Experiment gives HfO2 (phase not stated) an electron affinity of 2.5 eV. At the HSE06@PBE level, a (100)-oriented surface of tetragonal HfO₂ (slab thickness = 5.3 Å) shows a conduction band minimum below the vacuum level of 1.59 eV.
At the PBE level, the (0001) surface of TiTa2 (space group P-3m1) (11.3 Å film) shows an average DOS within approximately ±0.2 eV of the Fermi level of 1.554 states/eV per atom.
At the PET-OMat-S (machine-learned potential) level, neutral antisite titanium on the molybdenum sublattice (Ti_Mo) in TiMoC₂ (space group R-3m) (28-atom supercell, referenced to the pure elements) shows a defect formation energy of -1.89 eV.
At the HSE06 level, tetragonal PbTiO3 (space group P4mm) (under +0.5% of biaxial strain in the (001) plane) shows a calculated widest band gap in the vicinity of the Fermi level of 3.222 eV and a calculated energy of the lowest unoccupied state relative to the highest occupied state of 3.222 eV.
According to PBE+U, Cd substituting for La in LaFeO3 (space group R-3c) (25% Cd) has an average DOS within approximately ±0.4 eV of the Fermi level of 0.101 states/eV per atom, a spin polarisation of the electronic states near the Fermi level of 96.58 %, a net magnetic moment of the simulation cell (spin only) of 19 μB and a maximum site-projected spin moment of 4.119 μB.
At the PET-OMat-S (machine-learned potential) level, Ni₄InSb (space group P-6m2) shows an E_form of -0.08 eV/atom.
At the PBEsol level, a (110)-oriented surface of sphalerite (ZnS) (slab thickness = 9.5 Å) shows a mean nearest-neighbour (NN) spacing of 2.278 Å, a distance between the top and bottom atomic planes of the slab of 7.855 Å and a shortest interatomic contact of 2.244 Å.
At the PBE+D3 level, a neutral lead-site vacancy (V_Pb) (site 2 of 2) in MgPb₃I₈ (space group P2/m) (24-atom supercell, referenced to the pure elements) shows a defect formation energy of 3.50 eV.
At the PBEsol level, a (010)-oriented surface of In₂AlAs₂Sb (space group Imm2) (slab thickness = 4.3 Å) shows a surface energy σ of 0.49 J/m².
At the PBEsol level, a sheet of InGaS₂ (remark: doubtful) shows a conduction band minimum below the vacuum level of 4.52 eV.
At the LDA level, a sheet of Sb₂AsPO₈ (remark: doubtful) shows a conduction band minimum below the vacuum level of 3.18 eV.
At the r2SCAN level, Sn2SiGeO8 (space group Immm) shows a conduction-band effective mass of 0.26 m0.
At the PBE level, a (11-20) film of KYF₄ (~8 Å thick, indexed on the ordered crystal's axes, outermost K replaced by Rb) shows a conduction band minimum below the vacuum level of 1.14 eV.
According to LDA, Hf2Ti6CN7 (space group I4/mmm) has an average DOS within approximately ±0.4 eV of the Fermi level of 0.371 states/eV per atom.
At the RPBE level, a (100)-oriented surface of TiPtSi₂ (space group Pmn2₁) (slab thickness = 6.0 Å) shows an average DOS within approximately ±0.2 eV of the Fermi level of 0.609 states/eV per atom.
At the r2SCAN+D3(BJ) level, W₂Se₃S (space group Cm) shows a mean layer spacing of 6.492 Å.